First-principles data

DFT-r2SCAN gives SrRh2Zn2 (I4/mmm, no. 139) a formation energy of -0.4 eV per atom.
DFT-r2SCAN predicts that Li2SnS3 (C2/m, no. 12) has a formation energy of -1.0 eV per atom.
r2SCAN+D3 predicts that face-centered cubic Sr (spin polarization neglected) has a formation energy of 0.0 eV per atom.
DFT-PBEsol gives Na2(NO2)(NO3) (P1, no. 1) a formation energy of -1.0 eV per atom.
r2SCAN+rVV10 predicts that Cs4Sn3I2Br10 (C2/m) has a formation energy of -1.3 eV per atom.
DFT-r2SCAN gives CsCl-type ScMg a formation energy of 0.0 eV per atom.
DFT-r2SCAN predicts that Tb2MgS4 (Pbam) has a formation energy of -2.2 eV per atom.
r2SCANh predicts that MgCdSe2 (I-42d, no. 122) has a formation energy of -1.2 eV per atom.
DFT-PBE gives Sr3CaF8 (Pm-3m, no. 221) a formation energy of -3.9 eV per atom.
r2SCAN+U gives KNaMnSi4O10 (P-1) a formation energy of -2.9 eV per atom.
DFT-HSE06 gives CaSiF6 (R-3m, no. 166) a formation energy of -3.6 eV per atom. As measured, CaSiF6 (tetragonal) has a formation enthalpy of -2824 kJ/mol (298.15 K).
DFT-r2SCAN gives Rb2B11C (P4mm, no. 99) a formation energy of 0.0 eV per atom.
r2SCAN+D4 predicts that C2H4O2Se2 (P2_1, no. 4) has a formation energy of -0.4 eV per atom.
r2SCAN+rVV10 gives LiIO3 (R-3, no. 148) a formation energy of -1.0 eV per atom. Experimentally, LiIO3 (P63) has a formation enthalpy of -122.35 kcal/mol (298 K).
DFT-r2SCAN gives Y2C3 (I-43d) a formation energy of -0.4 eV per atom.
r2SCAN+U gives KMoF4 (P4/mmm, no. 123) a formation energy of -2.8 eV per atom.
r2SCAN+rVV10 predicts that K4CuAuBi2 (C2/m, no. 12) has a formation energy of -0.4 eV per atom.
r2SCAN+D4 predicts that C2O2N2S2 (C2/c, no. 15) has a formation energy of -0.1 eV per atom.
DFT-r2SCAN predicts that NiTa2S6 (C2/m, no. 12) has a formation energy of -1.0 eV per atom.
r2SCAN0 predicts that Li2SiO3 (Cc, no. 9) has a formation energy of -2.7 eV per atom. As measured, Li2SiO3 (Cmc21) has a formation enthalpy of -1648.1 kJ/mol (298 K).
DFT-PBE predicts that C15 PuRu2 has a formation energy of -0.1 eV per atom.
DFT-r2SCAN gives CoPt2S4 (Fd-3m) a formation energy of -0.4 eV per atom.
r2SCAN+rVV10 predicts that NaBe(CO3)(OH) (P2_1, no. 4) has a formation energy of -1.9 eV per atom.
r2SCAN+rVV10 gives CrNbO4 (Pnc2, no. 30) a formation energy of -2.8 eV per atom.